Simulation summary

The band of the bend of OH bonded to Si (mixed with the Si-O stretch of OH bonded to Si; the 2nd highest in wavenumber of 3 such; one mode per cell) at the reacting site before the step O-H* + O-Hf(OH)3* → (O)2Hf(OH)2* + H2O (earlier: HfCl4 binds at O-H and loses Cl as HCl, then H2O replaces the grafted group's Cl with OH, releasing HCl (three times)) on amorphous SiO2 with 4.1 OH/nm² (simulation cell of 1.5 nm²) was studied in PBEsol (remark: such values missed their lab check in r2SCAN+rVV10; one small patch, and a learned potential made the glass), where its harmonic vibrational frequency equals 1025 1/cm.